{"formula": "dissociation of adsorbed CH3C(CH)N into adsorbed CH2C(CH)N and H on the Co/Si-terminated CoSi2(110) surface", "xc": "optB88-vdW//rev-vdW-DF2", "remark": "not checked against measurements", "ΔEr (each adsorbed species calculated separately) [eV]": 0.13}